Simulation summary

Calculations on an H atom (neighbours In at 1.84 Å (which has 4 O), In at 1.94 Å (4 O); nearest O at 2.47 and 2.66 Å) at an O vacancy holding two H (charge 0; as two H on metals; the missing O was bonded to 4 In; nearest metals In at 2.2 Å, In at 2.2 Å, In at 2.2 Å, In at 2.3 Å and In at 3.7 Å) in amorphous InGaZnO_x (In/Ga/Zn molar ratio 4/1/1) with HSE06 on r²SCAN geometries (remark: such values missed their lab check, which had only other elements; a learned potential made the glass; includes a lasting rearrangement of the glass) yield a quadrupole coupling C_Q of ²H of 0.068 MHz and a field-gradient asymmetry η of 0.29.

With DFT-r2SCAN, we obtain for an H atom (neighbours Ga at 1.74 Å (which has 4 O), In at 1.95 Å (5 O); nearest O at 2.43 and 2.58 Å) at interstitial H (charge -1; as H on metal; nearest metals Ga at 1.7 Å, In at 2.0 Å, Ga at 3.1 Å, Ga at 3.2 Å and Ga at 3.2 Å) in amorphous In-Ga oxide (In:Ga = 1:5) (remark: such values missed their lab check, which had only other elements; a learned potential made the glass; usually not the lowest form at this charge; includes a lasting rearrangement of the glass) a quadrupole coupling C_Q of ²H of 0.045 MHz and a field-gradient asymmetry η of 0.52.

Calculations on an H atom (of a hydroxyl; nearest O at 1.005 and 1.70 Å; its O has Ga at 1.89 Å (which has 4 O), Ga at 1.89 Å (4 O)) at interstitial H (charge +1; as a hydroxyl; nearest metals Ga at 2.4 Å, Zn at 2.6 Å, Ga at 2.6 Å, Ga at 3.1 Å and Zn at 3.1 Å) in amorphous InGaZnO4 with HSE06 on r²SCAN geometries (remark: such values missed their lab check, which had only other elements; a learned potential made the glass) yield a quadrupole coupling C_Q of ²H of 0.183 MHz and a field-gradient asymmetry η of 0.11.

Calculations on an H atom (neighbours Ga at 1.63 Å (which has 3 O), Zn at 1.83 Å (3 O); nearest O at 2.60 and 2.64 Å) at an O vacancy holding one H (charge +1; as H on metal; the missing O was bonded to 2 Ga and 2 Zn; nearest metals Ga at 1.8 Å, Zn at 2.0 Å, Ga at 2.5 Å, Zn at 2.7 Å and Zn at 2.9 Å) in amorphous gallium-zinc oxide (1:1 Ga:Zn) with HSE06 on r²SCAN geometries (remark: such values missed their lab check, which had only other elements; a learned potential made the glass) yield a quadrupole coupling C_Q of ²H of 0.064 MHz and a field-gradient asymmetry η of 0.34.